At the r2SCAN meta-GGA level, Al₃Ga₈La₃ [Immm] shows a worst-axis ρ_0λ of 27.8 ×10⁻¹⁶ Ω m².